First-principles data

B4 zinc oxide, Mn replacing Zn, charge +1, spin 2, about Cs symmetry, nucleus: O with 1 Mn at 1.90 Å and 3 Zn at 2.02 to 2.07 Å, 1.9 Å from the atom with the most spin / HSE06 hybrid DFT / net p spin on the atom (in its PAW sphere): 0.013 electrons